{"formula": "La2TeO6", "sg": "P212121", "xc": "DFT-r2SCAN", "largest longitudinal e [C/m²]": 0.17, "largest longitudinal d [pC/N]": 1.7, "largest shear d [pC/N]": 6.4, "size of hydrostatic d [pC/N]": 0.0, "largest longitudinal g [mV m/N]": 13.5, "largest thickness coupling k2 [%]": 0.1}
{"formula": "beta-lithium orthoarsenate", "xc": "DFT-r2SCAN", "largest longitudinal e [C/m²]": 0.71, "largest longitudinal d [pC/N]": 7.6, "largest shear d [pC/N]": 9.8, "size of hydrostatic d [pC/N]": 0.6, "largest longitudinal g [mV m/N]": 126, "largest thickness coupling k2 [%]": 6.9}
{"formula": "BaAu₂SnSe₄", "sg": "I222", "xc": "r²SCAN+rVV10 and r²SCAN", "largest longitudinal e [C/m²]": 0.00, "size of hydrostatic d [pC/N]": 0.0, "largest thickness coupling k2 [%]": 0.0, "largest shear thickness coupling k2 [%]": 0.2, "largest clamped film e31f [C/m²]": 0.08, "largest harvesting figure [GPa]": 0.06}
{"formula": "Fe2AsP3", "sg": "Pm", "xc": "DFT-r2SCAN", "largest longitudinal e [C/m²]": 0.14, "largest longitudinal d [pC/N]": 0.5, "largest shear d [pC/N]": 0.9, "size of hydrostatic d [pC/N]": 0.5, "largest longitudinal g [mV m/N]": 1.6, "largest thickness coupling k2 [%]": 0.0}
{"formula": "HfNbO4", "sg": "I41md", "xc": "PBEsol+U", "largest longitudinal e [C/m²]": 0.21, "largest longitudinal d [pC/N]": 0.7, "largest shear d [pC/N]": 1.4, "size of hydrostatic d [pC/N]": 0.8, "largest longitudinal g [mV m/N]": 2.4, "largest thickness coupling k2 [%]": 0.0}
{"formula": "MgTaNbO₆", "sg": "P2₁2₁2", "xc": "DFT-r2SCAN", "largest longitudinal e [C/m²]": 0.00, "largest longitudinal d [pC/N]": 0.0, "largest shear d [pC/N]": 0.5, "size of hydrostatic d [pC/N]": 0.0, "largest longitudinal g [mV m/N]": 0.1, "largest thickness coupling k2 [%]": 0.0}
{"formula": "Mg₂ScWO₆", "sg": "P1", "xc": "r²SCAN+U and HSE06", "largest longitudinal e [C/m²]": 1.16, "largest longitudinal d [pC/N]": 6.6, "largest shear d [pC/N]": 10.3, "size of hydrostatic d [pC/N]": 1.9, "largest longitudinal g [mV m/N]": 37.6, "largest thickness coupling k2 [%]": 2.7}
{"formula": "VOF2", "sg": "P1", "xc": "r²SCAN+U and HSE06", "largest longitudinal e [C/m²]": 0.84, "largest longitudinal d [pC/N]": 6.9, "largest shear d [pC/N]": 9.9, "size of hydrostatic d [pC/N]": 8.3, "largest longitudinal g [mV m/N]": 83.3, "largest thickness coupling k2 [%]": 5.4}
{"formula": "InGaSe₃", "sg": "Cmc2₁", "xc": "r²SCAN+rVV10 and r²SCAN", "largest longitudinal e [C/m²]": 0.18, "size of hydrostatic d [pC/N]": 0.9, "largest thickness coupling k2 [%]": 0.2, "largest clamped film e31f [C/m²]": 0.18, "largest harvesting figure [GPa]": 0.4}
{"formula": "rubidium vanadyl phosphate", "sg": "P2₁2₁2₁", "xc": "r²SCAN+U and HSE06", "largest longitudinal e [C/m²]": 0.07, "largest longitudinal d [pC/N]": 1.5, "largest shear d [pC/N]": 3.2, "size of hydrostatic d [pC/N]": 0.0, "largest longitudinal g [mV m/N]": 32.4, "largest thickness coupling k2 [%]": 0.1}
{"formula": "InGeWO6", "sg": "P42nm", "xc": "r²SCAN+U and HSE06", "largest longitudinal e [C/m²]": 0.42, "largest longitudinal d [pC/N]": 1.7, "largest shear d [pC/N]": 4.4, "size of hydrostatic d [pC/N]": 0.3, "largest longitudinal g [mV m/N]": 9.5, "largest thickness coupling k2 [%]": 0.3}
{"formula": "disodium tetrasulfide", "sg": "I4̄2d", "xc": "DFT-r2SCAN", "largest longitudinal e [C/m²]": 0.04, "largest shear d [pC/N]": 4.8, "size of hydrostatic d [pC/N]": 0.0, "largest thickness coupling k2 [%]": 0.1, "largest shear thickness coupling k2 [%]": 0.2, "largest clamped film e31f [C/m²]": 0.06}
{"formula": "BeSnAsP", "sg": "I2₁2₁2₁", "xc": "DFT-r2SCAN", "largest longitudinal e [C/m²]": 0.07, "largest longitudinal d [pC/N]": 0.6, "largest shear d [pC/N]": 1.2, "size of hydrostatic d [pC/N]": 0.0, "largest longitudinal g [mV m/N]": 5.1, "largest thickness coupling k2 [%]": 0.0}
{"formula": "Ba2YInS5", "sg": "Cmc21", "xc": "r²SCAN+rVV10 and r²SCAN", "largest longitudinal e [C/m²]": 0.28, "largest longitudinal d [pC/N]": 5.2, "largest shear d [pC/N]": 7.8, "size of hydrostatic d [pC/N]": 4.2, "largest longitudinal g [mV m/N]": 45.1, "largest thickness coupling k2 [%]": 0.9}
{"formula": "SrAg2F8", "sg": "I422", "xc": "DFT-r2SCAN", "largest longitudinal e [C/m²]": 0.00, "largest longitudinal d [pC/N]": 0.0, "size of hydrostatic d [pC/N]": 0.0, "largest longitudinal g [mV m/N]": 0.0, "largest thickness coupling k2 [%]": 0.0, "largest shear thickness coupling k2 [%]": 0.1}
{"formula": "SrAg₂SiSe₃S", "sg": "P1", "xc": "r²SCAN+rVV10 and r²SCAN", "largest longitudinal e [C/m²]": 0.41, "largest longitudinal d [pC/N]": 11.2, "largest shear d [pC/N]": 15.4, "size of hydrostatic d [pC/N]": 3.0, "largest longitudinal g [mV m/N]": 82.4, "largest thickness coupling k2 [%]": 1.7}
{"formula": "hexagonal calcium monoaluminate", "xc": "DFT-r2SCAN", "largest longitudinal e [C/m²]": 0.61, "largest longitudinal d [pC/N]": 5.6, "largest shear d [pC/N]": 11.3, "size of hydrostatic d [pC/N]": 4.7, "largest longitudinal g [mV m/N]": 69.0, "largest thickness coupling k2 [%]": 3.6}
{"formula": "gallium monoarsenide", "xc": "DFT-r2SCAN", "largest longitudinal e [C/m²]": 0.28, "largest longitudinal d [pC/N]": 2.3, "largest shear d [pC/N]": 4.0, "size of hydrostatic d [pC/N]": 0.0, "largest longitudinal g [mV m/N]": 19.0, "largest thickness coupling k2 [%]": 0.4}
{"formula": "(H₃O)Al(H₅O₂)F₅·2H₂O", "sg": "Pc", "xc": "r²SCAN+rVV10 and r²SCAN", "largest longitudinal e [C/m²]": 0.35, "size of hydrostatic d [pC/N]": 5.5, "largest longitudinal g [mV m/N]": 141, "largest thickness coupling k2 [%]": 2.4, "largest shear thickness coupling k2 [%]": 1.9, "largest clamped film e31f [C/m²]": 0.19}
{"formula": "wurtzite BeTe", "sg": "P63mc", "xc": "DFT-r2SCAN", "largest longitudinal e [C/m²]": 0.37, "largest longitudinal d [pC/N]": 3.0, "largest shear d [pC/N]": 3.9, "size of hydrostatic d [pC/N]": 0.5, "largest longitudinal g [mV m/N]": 40.2, "largest thickness coupling k2 [%]": 1.3}
{"formula": "copper(I) tetrathiophosphate", "sg": "Pmn2₁", "xc": "DFT-r2SCAN", "largest longitudinal e [C/m²]": 0.23, "largest longitudinal d [pC/N]": 1.9, "largest shear d [pC/N]": 2.5, "size of hydrostatic d [pC/N]": 0.1, "largest longitudinal g [mV m/N]": 20.5, "largest thickness coupling k2 [%]": 0.3}
{"formula": "AgBO2", "sg": "I-42d", "xc": "DFT-r2SCAN", "largest longitudinal e [C/m²]": 0.04, "largest longitudinal d [pC/N]": 0.1, "largest shear d [pC/N]": 1.8, "size of hydrostatic d [pC/N]": 0.0, "largest longitudinal g [mV m/N]": 1.4, "largest thickness coupling k2 [%]": 0.0}
{"formula": "holmium digermanate", "sg": "P4₁2₁2", "xc": "DFT-r2SCAN", "largest longitudinal e [C/m²]": 0.00, "largest longitudinal d [pC/N]": 0.0, "largest shear d [pC/N]": 1.9, "size of hydrostatic d [pC/N]": 0.0, "largest longitudinal g [mV m/N]": 0.0, "largest thickness coupling k2 [%]": 0.0}
{"formula": "MnTiV₂O₆", "sg": "P1", "xc": "r²SCAN+U and HSE06", "largest longitudinal e [C/m²]": 1.66, "largest longitudinal d [pC/N]": 12.9, "largest shear d [pC/N]": 24.6, "size of hydrostatic d [pC/N]": 2.2, "largest longitudinal g [mV m/N]": 67.5, "largest thickness coupling k2 [%]": 5.6}